bare (111)-oriented copper surface, surface Cu atom (bonded to 9 Cu, and to C of the adsorbate; level with the adsorbate-free surface's top heavy atom; one of 3 alike) beside intact adsorbed C2H5, coverage = 1.14/nm2; r²SCAN ΔSCF on r²SCAN+rVV10 geometries; core-level Cu 2p3/2 binding energy (from the Fermi level, calibrated to one measured line) 932.62 eV; core-level Cu 2p3/2 binding-energy shift (relative to the substrate's own line) -0.18 eV; initial-state part of the Cu 2p3/2 shift (relative to the substrate's own line) -0.19 eV; final-state (screening) part of the Cu 2p3/2 shift (relative to the substrate's own line) 0.01 eV
GB diffusion of Cl in the Σ5 (310)[001] symmetric tilt GB of fcc Rh; DFT-r2SCAN (remark: this method missed its lab check); activation energy including any defect formation (along [1-30]) 1.42 eV
SiH2I2* → SiH2I* + I* on the Si-terminated NbSi2(10-12) surface with 3.9 N(CH3)2/nm² preadsorbed, lateral cell area: 1.53 nm²; rev-vdW-DF2 (remark: this method missed its lab check on clean surfaces' barriers; the layer rearranges into a higher form than its reference, and a lower one may exist; only an estimate, as no saddle converged; it binds differently on the clean surface); energy of the transition state less that on the clean surface, both relative to the gas 1.90 eV
IrSi (iridium monosilicide) (space group Pnma), free-standing (001) slab, 1.26 nm thick,, 16-atomic-layer slab, Si-terminated on both sides, unrelaxed spacing of 0.89 Å to the subsurface Ir layer, T = 300 K, transport along [010], projected onto atomic spheres; DFT-r2SCAN; share of the ballistic conductance (layer 7 from the top, Ir) 8.8 %; share of the ballistic conductance (layer 8 from the top, Si) 0.9 %
amorphous phase of In-Ga-Zn-O with 2:3:1 cation stoichiometry, O atom (bonded to 3 In and 1 Zn; 3.93 Å from the defect) at an O vacancy holding one H (charge +1; as H on metal; the missing O was bonded to 1 In, 1 Ga and 1 Zn; nearest metals In at 1.7 Å, Zn at 2.1 Å, Ga at 2.4 Å, In at 3.2 Å and In at 3.4 Å); DFT-r2SCAN (remark: not checked against measurements; a learned potential made the glass; includes a lasting rearrangement of the glass; without the cell's charged background, about 0.2 eV higher per unit of positive charge; with the core hole its sign may differ); initial-state O 1s binding-energy shift (relative to its element's mean in the defect-free film) -0.54 eV; initial-state O 1s binding-energy shift (relative to the same atom without the defect) -0.29 eV
SiO2 on relaxed Si0.25Ge0.75(001), Ge dangling bond (backed by two Ge and one Si) (charge -1; 0.1 Å into the Si0.25Ge0.75 from the interface; nearest its centre are Ge at 0.0 Å, Si at 2.5 Å and Ge at 2.5 Å) in a stack; PBEsol on HSE06 geometries (remark: atoms' shifts narrowly missed their lab check; one small model of the interface; the alloy is an ordered stand-in); initial-state O 1s binding-energy shift caused by the defect (mean over 2 atoms 3.6 Å from the defect's centre) -0.48 eV; initial-state O 1s binding-energy shift caused by the defect (one atom 3.7 Å from the defect's centre) -0.29 eV; initial-state O 1s binding-energy shift caused by the defect (one atom 3.8 Å from the defect's centre) -0.29 eV; initial-state Si 2p binding-energy shift caused by the defect (one atom 3.9 Å from the defect's centre) -0.33 eV; initial-state Si 2p binding-energy shift caused by the defect (one atom 4.0 Å from the defect's centre) -0.25 eV; initial-state O 1s binding-energy shift caused by the defect (one atom 4.0 Å from the defect's centre) -0.28 eV
aqueous [Ce(C4H5NO4)(H2O)6]⁺ ion, tricapped trigonal prismatic, doublet, ligand bound by 1 amine N and 2 carboxyl O; ligand, in any protonation state: L-aspartate; ωB97M-V/SMD//B3LYP-D4 with no outer waters; intrinsic atomic orbital charge on Ce 1.38 e; intrinsic atomic orbital charge on the L-aspartate ligand -1.25 e; mean intrinsic atomic orbital charge per water ligand 0.15 e; intrinsic atomic orbital charge on the most positive H 0.426 e; spin population on Ce 1.01
the reaction CH4* → CH3* + H* on Mo/Si-terminated tetragonal MoSi2(110); RPBE//rev-vdW-DF2 (remark: not checked against measurements); reaction energy (each species adsorbed separately) 0.66 eV
bare, distorted (100) surface of cubic TaN, S atom (bonded to 2 H, and to Ta of the surface) of intact adsorbed H2S, coverage = 0.65/nm2; PBEsol ΔSCF on r²SCAN+rVV10 geometries (remark: its lab check passed, but had no case like this; the thin slab distorts; the surface is metastable, as it has a lower form; the slab is probably too thin, so it may be 0.4 eV off; at best metastable, as a reacted form is lower); core-level S 2p3/2 binding energy (from the Fermi level, calibrated to one measured line) 164.41 eV
iodine adatom on oxygen-precovered ruthenium (0001) (9.8 × 10¹⁴ O atoms/cm²), lateral cell area: 1.02 nm²; rev-vdW-DF2; net Bader charge on the adsorbate -0.04 e; work function change on adsorption -0.50 eV; highest harmonic wavenumber of the adsorbate 135 cm-1
gaseous Se(tBu)2, name: bis(tert-butyl)selenium; G0W0@ωB97X-D3(BJ)//ωB97X-D3(BJ) (remark: not checked against measurements); binding energy of occupied level 14 (counted from the highest, with levels of like energy grouped) 21.3 eV; binding energy of occupied level 15 (counted from the highest, with levels of like energy grouped) 22.3 eV; binding energy of occupied level 16 (counted from the highest, with levels of like energy grouped) 25.4 eV; binding energy of occupied level 17 (counted from the highest, with levels of like energy grouped) 25.9 eV
intermediate that forms as HF cleaves the Si–Ge bond of an aqueous SiH2(GeH3)-GeH3 cluster representing SiGe, 2 further explicit waters, etchant at 1 mol/L, associative path; at this point: adduct; B3LYP-D4/C-PCM; Si-Ge distance (bond to the leaving group) 2.624 Å; Si-F distance (new bond) 1.755 Å; angle between the new bond and the bond to the leaving group 176 degrees
monoclinic HfO2 (space group P21/c), C on O's site next to Y on Hf's site, charge 0, spin 1/2, on the O site with 3 Hf at a mean 2.08 Å, about C1 symmetry, nucleus: Hf with 7 O at 2.05 to 2.22 Å, 3.09 Å from the atom with the most spin; DD-PBE0 on HSE06 geometries (remark: the isotropic part lacks core polarization); isotropic ¹⁷⁷Hf hyperfine coupling a 12.4 MHz; axial ¹⁷⁷Hf hyperfine coupling b (A∥ = a + 2b) 0.84 MHz
Si2N2O in the amorphous state, reaction Si-N + H2S → Si-SH + H-N of one molecule with one Si-N bond, one representative scissile bond of 1.69 Å making angles of 121° and 139° at N, first shells: 3 N and 1 O around the attacked Si, 3 Si around the leaving N; transition-state theory on r²SCAN+rVV10 (remark: not checked against measurements; a learned potential made the glass; other bonds change too; the attacked bond doesn't fully break; no tunnelling or back reaction); log10 of the prefactor in s⁻¹ (including the zero-point term, 25 °C) 14.6; log10 of the rate constant in s⁻¹ (once the molecule is beside the bond, 400 °C) 9.5; log10 of the rate per bond in s⁻¹ (in equilibrium with the gas at 1 bar, 400 °C) -21.7; log10 of the prefactor in s⁻¹ (including the zero-point term, 400 °C) 13.8; log10 of the rate constant in s⁻¹ (once the molecule is beside the bond, 900 °C) 11.1; log10 of the rate per bond in s⁻¹ (in equilibrium with the gas at 1 bar, 900 °C) -10.6
thermal ALD of Co on Co(0001) from Co(iPr-amd)2, then O2, doses: 10 Pa for 2 s then 100 Pa for 10 s, with 5 s purges, iPr-amd: N,N'-diisopropylacetamidinate; a mean-field microkinetic model on r²SCAN+rVV10//rev-vdW-DF2 (worse than guessing on published processes) (remark: this model missed its lab check; the growth of metal is probably false, as such processes give oxides; the precursor already loosens a ligand as it lands; the model has no sink for the precursor's carbon, so any that stays limits growth; no sign that the precursor is stable; the precursor may be bound too weakly, as this method favours another spin; saturation is unsure, as dense layers rebuild the surface); highest temperature of the ALD window (scanned from 50 to 400 °C) 400 °C
rutile TiO2 with 4 Sb for Ti and 1 Ti vacancy in 16 formula units, lowest arrangement found, stress-free, space group C2/m; r²SCAN+rVV10 (remark: not checked against measurements; the rutile cell can't hold a distortion that may lower it); calculated band gap 2.32 eV
a-InGaZnO4 cooled at a rate of 270 × 10¹² K/s, O atom (bonded to 3 In; 3.19 Å from the defect) at an O vacancy with one H 4.0 Å away (charge -1; as H on metal; the missing O was bonded to 2 In and 1 Ga; the metals nearest to the vacant site are Zn at 1.7 Å, In at 2.0 Å, In at 2.5 Å, Zn at 3.0 Å and Ga at 3.5 Å); DFT-r2SCAN (remark: such values missed their lab check; a learned potential made the glass; it may ionize in a larger cell; metals trap two of the electrons, and in HSE06 such forms are almost never as stable as charge +1); quadrupole coupling C_Q of ¹⁷O 3.74 MHz; field-gradient asymmetry η 0.17
beta-gallium(III) oxide, nearest-neighbor Be_Ga–Ti_Ga pair, charge +1, spin 1/2, on the Ga site with 4 O at a mean 1.84 Å and the Ga site with 6 O at a mean 2.00 Å, about Cs symmetry, nucleus: O with 1 Be at 1.92 Å and 2 Ga at 2.10 Å, with the most spin; DFT-HSE06; net p spin on the atom (in its PAW sphere) 0.722 electrons
β-silicon nitride (space group P6_3/m), Tc_Si, net spin moment: 1 μB for charge -2, 0 μB for charge -3, metastable defect configuration for charge -2; DFT-HSE06 (remark: one charge is never the lowest (negative U); such energies were too low in their lab check); vertical emission energy if radiative (electron capture at charge -2) 1.62 eV; vertical photoionization energy (electron release from charge -3) 3.14 eV; vertical emission energy if radiative (hole capture at charge -3) 2.63 eV; vertical photoionization energy (hole release from charge -2) 4.15 eV
MgO (magnesium oxide), Au_Mg, M_tot = 1 μ_B at q = +2, M_tot = 2 μ_B at q = +1; HISS (remark: the spin is unsure; a lower electronic state was found; such barriers missed their lab check, and real ones can be far lower); classical capture barrier from the configuration-coordinate curves (electron capture at charge +2) 2.39 eV; Marcus capture barrier (hole capture at charge +1) 0.00 eV
BaF2(111), reaction BaH* + F* → Ba vacancy + BaHF(g) at a top Ba atom (originally bonded to 7 F), 1.48 nm² cell; ωB97M-V//r²SCAN+rVV10 (remark: not checked against measurements); desorption energy of the etch product 6.08 eV
amorphous Ga-Zn-O with Ga:Zn = 1:2, O atom (bonded to 1 Ga and 2 Zn; to 1 Ga and 3 Zn without the defect; 3.01 Å from the defect) at an O vacancy (charge +2; the missing O was bonded to 1 Ga and 3 Zn; nearest metals Zn at 2.5 Å, Zn at 2.7 Å, Zn at 2.8 Å, Zn at 2.9 Å and Ga at 3.0 Å); DFT-r2SCAN (remark: such values missed their lab check; a learned potential made the glass; includes a lasting rearrangement of the glass); quadrupole coupling C_Q of ¹⁷O 4.46 MHz; field-gradient asymmetry η 0.77
Ga-vacancy defect near the interface of a pseudomorphically strained Al0.25Ga0.75N epilayer on GaN(0001), d = 4.2 Å from interface 1 into Al0.25Ga0.75N, the Ga face (0001) of GaN against Al0.25Ga0.75N, 4-fold N coordination; DFT-HSE06 (remark: one site in one model; a metastable level; the defect moves or rebonds away from this site; a broken-symmetry spin state; this method missed its lab check); transition level above valence band of GaN (+2/+1) 0.67 eV; transition level below conduction band of GaN (+2/+1) 2.54 eV; transition level above valence band of Al0.25Ga0.75N (+2/+1) 0.85 eV; transition level below conduction band of Al0.25Ga0.75N (+2/+1) 2.87 eV
bixbyite yttria, nearest-neighbor Ge_Y–Si_Y pair, charge state 0, Y site with 6 O neighbours at 2.25–2.33 Å and Y site with 6 O neighbours at 2.28 Å; DFT-r2SCAN; Bader charge of O (one atom 1.6 Å from the defect's centre) -1.59 e; Bader charge of O (one atom 1.7 Å from the defect's centre) -1.39 e; Bader charge of O (one atom 2.4 Å from the defect's centre) -1.59 e; Bader charge of O (one atom 2.6 Å from the defect's centre) -1.60 e; Bader charge of Y (one atom 2.8 Å from the defect's centre) 2.20 e; Bader charge of O (one atom 3.0 Å from the defect's centre) -1.43 e